Calculated properties

Ta4IrRhNi16 [P-1] / HSE06 / energy of mixing from Ta2RhNi8 and Ta2IrNi8 in the C2/m structure: -0.163 meV/atom